Calculated properties

Y₂InGaN₄ (#38)
functional: PBEsol
heat of formation: -0.83 eV/atom

TaPd₂Ni (#123), biaxial ε_∥ = -3.6%, (001) plane
functional: r²SCAN
remark: without LO-TO splitting
ω_max(Γ): 262 cm-1